{"compound": "Ni2ZnGa2", "space_group": "P4/mbm, tetragonal", "method": "r²SCAN", "interband contribution to ε_2 at 0.5 eV": 44, "interband contribution to ε_2 at 0.75 eV": 20, "interband contribution to ε_2 at 1 eV": 13, "interband contribution to ε_2 at 1.25 eV": 20, "interband contribution to ε_2 at 1.5 eV": 28, "interband contribution to ε_2 at 2 eV": 26}
{"compound": "MgInAl2", "space_group": "P4mm, tetragonal", "method": "r²SCAN", "interband contribution to ε_2 at 3 eV": 4.9, "interband contribution to ε_2 at 5 eV": 1.1}
{"compound": "RhNb3S6", "space_group": "P-1", "method": "r²SCAN", "interband contribution to ε_2 at 3 eV": 10, "interband contribution to ε_2 at 5 eV": 8.7}
{"compound": "TaRuCu2", "space_group": "I4/mmm, tetragonal", "method": "r²SCAN", "interband contribution to ε_2 at 0.5 eV": 21, "interband contribution to ε_2 at 0.75 eV": 18, "interband contribution to ε_2 at 1 eV": 26, "interband contribution to ε_2 at 1.25 eV": 32, "interband contribution to ε_2 at 1.5 eV": 29, "interband contribution to ε_2 at 2 eV": 29}
{"compound": "Sr2PdAg2", "space_group": "C2/m, monoclinic", "method": "r²SCAN", "interband contribution to ε_2 at 0.5 eV": 54, "interband contribution to ε_2 at 0.75 eV": 30, "interband contribution to ε_2 at 1 eV": 21, "interband contribution to ε_2 at 1.25 eV": 15, "interband contribution to ε_2 at 1.5 eV": 15, "interband contribution to ε_2 at 2 eV": 12}
{"compound": "Y3Zr2TaN6", "space_group": "C2/m, monoclinic", "method": "r²SCAN", "interband contribution to ε_2 at 3 eV": 2.1, "interband contribution to ε_2 at 5 eV": 3.4}
{"compound": "HfPdAuIn", "space_group": "F-43m, cubic", "method": "r²SCAN", "interband contribution to ε_2 at 0.5 eV": 16, "interband contribution to ε_2 at 0.75 eV": 20, "interband contribution to ε_2 at 1 eV": 29, "interband contribution to ε_2 at 1.25 eV": 27, "interband contribution to ε_2 at 1.5 eV": 23, "interband contribution to ε_2 at 2 eV": 12}
{"compound": "LuCoIr2B2", "space_group": "Cmmm", "method": "r²SCAN", "interband contribution to ε_2 at 3 eV": 14, "interband contribution to ε_2 at 5 eV": 7.4}
{"compound": "WIr2", "space_group": "Cmcm", "method": "r²SCAN", "interband contribution to ε_2 at 3 eV": 31, "interband contribution to ε_2 at 5 eV": 15}
{"compound": "LaAu4Al4", "space_group": "P42/nmc", "method": "r²SCAN", "interband contribution to ε_2 at 3 eV": 12, "interband contribution to ε_2 at 5 eV": 5.5}
{"compound": "Ca3Mg2Ga4", "space_group": "C2/m, monoclinic", "method": "r²SCAN", "interband contribution to ε_2 at 0.5 eV": 49, "interband contribution to ε_2 at 0.75 eV": 34, "interband contribution to ε_2 at 1 eV": 30, "interband contribution to ε_2 at 1.25 eV": 26, "interband contribution to ε_2 at 1.5 eV": 22, "interband contribution to ε_2 at 2 eV": 21}
{"compound": "Y6Ru5Pt", "space_group": "Immm, orthorhombic", "method": "r²SCAN", "interband contribution to ε_2 at 3 eV": 9.3, "interband contribution to ε_2 at 5 eV": 9.4}
{"compound": "Ca4AlSi3", "space_group": "Pmm2", "method": "r²SCAN", "interband contribution to ε_2 at 0.5 eV": 5.0, "interband contribution to ε_2 at 0.75 eV": 5.3, "interband contribution to ε_2 at 1 eV": 9.1, "interband contribution to ε_2 at 1.25 eV": 11, "interband contribution to ε_2 at 1.5 eV": 12, "interband contribution to ε_2 at 2 eV": 11}
{"compound": "TiCu2Zn3", "space_group": "P4/mmm, tetragonal", "method": "r²SCAN", "interband contribution to ε_2 at 0.5 eV": 105, "interband contribution to ε_2 at 0.75 eV": 50, "interband contribution to ε_2 at 1 eV": 33, "interband contribution to ε_2 at 1.25 eV": 22, "interband contribution to ε_2 at 1.5 eV": 16, "interband contribution to ε_2 at 2 eV": 13}
{"compound": "Ba2PdZn3Sn4", "space_group": "P-4m2, tetragonal", "method": "r²SCAN", "interband contribution to ε_2 at 3 eV": 13, "interband contribution to ε_2 at 5 eV": 7.0}
{"compound": "NdPdSn", "space_group": "Pnma, orthorhombic", "method": "r²SCAN", "interband contribution to ε_2 at 3 eV": 10, "interband contribution to ε_2 at 5 eV": 7.4}
{"compound": "Sc3IrO", "space_group": "Pm-3m, cubic", "method": "r²SCAN", "interband contribution to ε_2 at 3 eV": 7.2, "interband contribution to ε_2 at 5 eV": 5.4}
{"compound": "RhCu2Zn4", "space_group": "Cmmm", "method": "r²SCAN", "interband contribution to ε_2 at 0.5 eV": 76, "interband contribution to ε_2 at 0.75 eV": 82, "interband contribution to ε_2 at 1 eV": 46, "interband contribution to ε_2 at 1.25 eV": 34, "interband contribution to ε_2 at 1.5 eV": 26, "interband contribution to ε_2 at 2 eV": 16}
{"compound": "Sc8GeTe4Se3", "space_group": "R-3m, rhombohedral", "method": "r²SCAN", "interband contribution to ε_2 at 3 eV": 5.6, "interband contribution to ε_2 at 5 eV": 8.1}
{"compound": "MgZr2Cu6", "space_group": "P6/mmm, hexagonal", "method": "r²SCAN", "interband contribution to ε_2 at 0.5 eV": 100, "interband contribution to ε_2 at 0.75 eV": 63, "interband contribution to ε_2 at 1 eV": 49, "interband contribution to ε_2 at 1.25 eV": 38, "interband contribution to ε_2 at 1.5 eV": 25, "interband contribution to ε_2 at 2 eV": 14}
{"compound": "CaMgIn4", "space_group": "Immm, orthorhombic", "method": "r²SCAN", "interband contribution to ε_2 at 3 eV": 11, "interband contribution to ε_2 at 5 eV": 3.5}
{"compound": "NbCo4Ir", "space_group": "F-43m, cubic", "method": "r²SCAN", "interband contribution to ε_2 at 3 eV": 21, "interband contribution to ε_2 at 5 eV": 9.2}
{"compound": "SrZn2Al5", "space_group": "Immm, orthorhombic", "method": "r²SCAN", "interband contribution to ε_2 at 0.5 eV": 56, "interband contribution to ε_2 at 0.75 eV": 65, "interband contribution to ε_2 at 1 eV": 54, "interband contribution to ε_2 at 1.25 eV": 50, "interband contribution to ε_2 at 1.5 eV": 39, "interband contribution to ε_2 at 2 eV": 40}
{"compound": "SrMg6Cu6", "space_group": "Immm, orthorhombic", "method": "r²SCAN", "interband contribution to ε_2 at 3 eV": 6.5, "interband contribution to ε_2 at 5 eV": 3.2}
{"compound": "Y2Ni4RhGe3", "space_group": "P-4m2", "method": "r²SCAN", "interband contribution to ε_2 at 3 eV": 8.9, "interband contribution to ε_2 at 5 eV": 7.3}
{"compound": "Mg5Al2", "space_group": "Ibam, orthorhombic", "method": "r²SCAN", "interband contribution to ε_2 at 0.5 eV": 61, "interband contribution to ε_2 at 0.75 eV": 32, "interband contribution to ε_2 at 1 eV": 38, "interband contribution to ε_2 at 1.25 eV": 77, "interband contribution to ε_2 at 1.5 eV": 70, "interband contribution to ε_2 at 2 eV": 30}
{"compound": "La4Pt3Au", "space_group": "Pmm2, orthorhombic", "method": "r²SCAN", "interband contribution to ε_2 at 0.5 eV": 48, "interband contribution to ε_2 at 0.75 eV": 24, "interband contribution to ε_2 at 1 eV": 18, "interband contribution to ε_2 at 1.25 eV": 14, "interband contribution to ε_2 at 1.5 eV": 12, "interband contribution to ε_2 at 2 eV": 9.5}
{"compound": "Nb2NiSn", "space_group": "P4/mmm, tetragonal", "method": "r²SCAN", "interband contribution to ε_2 at 0.5 eV": 92, "interband contribution to ε_2 at 0.75 eV": 43, "interband contribution to ε_2 at 1 eV": 34, "interband contribution to ε_2 at 1.25 eV": 29, "interband contribution to ε_2 at 1.5 eV": 23, "interband contribution to ε_2 at 2 eV": 16}
{"compound": "Ba3Ag4Zn4", "space_group": "Immm, orthorhombic", "method": "r²SCAN", "interband contribution to ε_2 at 3 eV": 3.4, "interband contribution to ε_2 at 5 eV": 3.4}
{"compound": "Sc2Pd9Sn", "space_group": "P4/mmm, tetragonal", "method": "r²SCAN", "interband contribution to ε_2 at 0.5 eV": 53, "interband contribution to ε_2 at 0.75 eV": 31, "interband contribution to ε_2 at 1 eV": 22, "interband contribution to ε_2 at 1.25 eV": 25, "interband contribution to ε_2 at 1.5 eV": 27, "interband contribution to ε_2 at 2 eV": 27}
{"compound": "Cu2Si", "space_group": "Cmcm, orthorhombic", "method": "r²SCAN", "interband contribution to ε_2 at 0.5 eV": 81, "interband contribution to ε_2 at 0.75 eV": 66, "interband contribution to ε_2 at 1 eV": 54, "interband contribution to ε_2 at 1.25 eV": 46, "interband contribution to ε_2 at 1.5 eV": 28, "interband contribution to ε_2 at 2 eV": 22}
{"compound": "Mn4Co3Pt", "space_group": "Pmmm, orthorhombic", "method": "r²SCAN", "interband contribution to ε_2 at 3 eV": 22, "interband contribution to ε_2 at 5 eV": 7.1}